Calculated properties

GGA-PBEsol predicts that a substitutional Rh impurity at the In site in B2 PdIn (25% Rh-doped) has a density of states within about 0.4 eV of the Fermi level of 0.658 states/eV per atom. HSE predicts that Ru4FeIr4 (space group I4/mmm) has a density of states within about 0.2 eV of the Fermi level of 0.760 states/eV per atom, a spin polarisation near the Fermi level of -19.41 % and a largest spin moment on one atom of 3.497 μB.